{"formula": "bare monoclinic ZrO2(-111)", "case": "surface Zr atom (bonded to 6 O, and to As of the adsorbate; 1.1 Å below the adsorbate-free surface's top heavy atom) beside intact adsorbed AsH3, coverage 0.75 per nm²", "xc": "HSE06 ΔSCF on r2SCAN+rVV10 geometries", "remark": "its lab check passed, but had no case like this; its calibration, in a metal, may not carry over; less sure for a transition metal in a compound", "core-level Zr 3d5/2 binding energy (from the vacuum level of the adsorbate-free surface, calibrated to one measured line) [eV]": 186.90}
{"formula": "α-cristobalite SiO₂(101) surface with 4.9 F atoms per nm²", "case": "Zr atom (in C6H18N3Zr; bonded to 3 N, and to F and O of the surface) of reacted Zr(NMe2)4 (split into C6H18FN3Zr (with F from the slab, on O and Si) and C2H6N (on Si)), areal coverage of 0.61 per square nanometer", "xc": "HSE06 ΔSCF on r2SCAN+rVV10 geometries", "remark": "its lab check passed, but had no case like this; its calibration, in a metal, may not carry over; other products may be lower; less sure for a transition metal in a compound", "core-level Zr 3d5/2 binding energy (from the vacuum level of the adsorbate-free surface, calibrated to one measured line) [eV]": 187.55}
{"formula": "pristine monoclinic HfO₂(001)", "case": "Zr atom (bonded to 4 Cl, and to 2 O of the surface) of intact adsorbed ZrCl4, areal coverage of 0.95 per square nanometer", "xc": "r2SCAN ΔSCF on r2SCAN+rVV10 geometries", "remark": "its lab check passed, but had no case like this; the surface is metastable, as it has a lower form; partly dissociated, with a bond stretched by over 18%; its calibration, in a metal, may not carry over; a bond of the surface opens; less sure for a transition metal in a compound", "core-level Zr 3d5/2 binding energy (from the vacuum level of the adsorbate-free surface, calibrated to one measured line) [eV]": 187.60}
{"formula": "hydroxylated hexagonal La2O3(0001), with 10.0 OH per nm²", "case": "Zr atom (in C4H12N2Zr; bonded to 2 N, and to 3 O of the surface) of the adsorbed product of the step O-H* + O-Zr(NMe2)3* → (O)2Zr(NMe2)2* + HNMe2 (earlier: Zr(NMe2)4 binds at O-H and loses NMe2 as HNMe2), coverage 0.83 per nm²", "xc": "HSE06 ΔSCF on r2SCAN+rVV10 geometries", "remark": "its lab check passed, but had no case like this; one of several forms of this termination; the surface is metastable, as it has a lower form; its calibration, in a metal, may not carry over; the product may have lower forms; a little less sure, as it converged slowly; less sure for a transition metal in a compound", "core-level Zr 3d5/2 binding energy (from the vacuum level of the adsorbate-free surface, calibrated to one measured line) [eV]": 183.71}